{"formula": "pristine Ru(0001)", "case": "reaction [C2H5O]* + MoO2Cl2 → Cl* + [C2H5O]MoO2Cl at a full inhibitor layer of ethanol (bound by EtOH → C2H5O* + ½ H2; 5.7 per nm²), cell footprint 1.57 nm²", "xc": "rev-vdW-DF2//r2SCAN+rVV10", "remark": "not checked against measurements; a higher saddle may lie on the way; a lower path may exist; the top may be a constrained point on the way into the layer", "TS energy relative to separated reactants [eV]": -0.02}
{"formula": "pristine Pt(111)", "case": "MoO2Cl2 adsorbed on a full inhibitor layer of 3-hexyne (bound by hexyne → C6H9* + ½ H2; 3.0 per nm²), at a gas pressure of 10 Pa, in a 1.67 nm² simulation cell", "xc": "transition-state theory on r2SCAN+rVV10", "remark": "not checked against measurements; with estimated vibrations", "log10(equilibrium coverage) of the molecularly adsorbed species at 400 °C, as a fraction of sites and with reactions neglected": -7.9}
{"formula": "hcp Ru(0001)/ZrN(001)/hcp Ru(0001) sandwich with 4 atomic layers of rock-salt ZrN", "case": "bottom-to-top order, 5:3:5 commensurate interface supercell (surface cells per layer), max. strain 1.4%, layer-to-layer twist of close-packed rows 14°, then 14°", "xc": "r2SCAN + Landauer transport", "remark": "this method missed its lab check on sharp joins of pure metals; an idealized interface", "specific resistance (resistance × area) [fΩ m²]": 3.15, "mean electron reflection probability [%]": 84.2, "ballistic Landauer conductance per unit area [×10¹⁵ S/m²]": 0.2670}
{"formula": "Si-terminated tetragonal WSi2(112) with one W atom 1.2 Å below the surface replaced by B", "case": "boron relaxes away from the ideal site", "xc": "BEEF-vdW on rescaled rev-vdW-DF2 geometries", "remark": "the same calculation in rev-vdW-DF2 missed its lab check on pure metals; metastable, as a structure with a displaced host atom lies lower", "substitution energy E_sub with BH3 gas minus 3/2 H2 as the B reservoir and solid W as the W reservoir [eV]": 2.71, "E_segr from a like site at 5.1 Å depth to this site (negative if exothermic) [eV]": -1.00}